r2SCAN predicts that CaSi4O9 (P-1) has a calculated band gap of 5.6 eV.

r2SCAN+rVV10 predicts that the thallium zirconium telluride TlZr4Te5 (P6_3/mmc) has a calculated band gap of 0.0 eV.

G0W0 with spin-orbit coupling gives AlGeSbO6 (P4_2nm) a calculated band gap of 4.8 eV.

HSE06 gives Mg3AsI3 (P-3m1) a calculated band gap of 2.8 eV.

r2SCAN predicts that the rubidium magnesium aluminum germanide Rb2MgAlGe2 (P-4m2) has a calculated band gap of 0.0 eV.

HSE06 predicts that SrCa2GeI2 (Fddd) has a calculated band gap of 1.2 eV.

r2SCAN gives Si3O3N2 (Cmc2_1) a calculated band gap of 5.5 eV.

r2SCAN predicts that WRe2Ni9 (P63/mmc) has a calculated band gap of 0.0 eV.

HSE06 gives gahnite (zinc aluminate) a calculated band gap of 6.0 eV.

HSE06 predicts that CuZn2GaTe4 (Pc) has a calculated band gap of 1.6 eV.

r2SCAN gives the Y-Ru-Ir compound Y2RuIr (Fm-3m) a calculated band gap of 0.0 eV.

HSE06 gives NaSrSbSe3 (P1) a calculated band gap of 2.2 eV.

DD-r2SCANH with spin-orbit coupling predicts that the calcium lutetium zirconium sulfide CaLu2ZrS6 (C2/m) has a calculated band gap of 2.8 eV.

HSE06 predicts that Ti3B8O6N8 (P-1) has a calculated band gap of 3.6 eV.

DD-r2SCANH with spin-orbit coupling predicts that Ca17CuMo5ReO36 (P1) has a calculated band gap of 2.1 eV.

HSE06 gives the lithium barium hafnium sulfide Li2BaHfS4 (I-42m) a calculated band gap of 3.8 eV.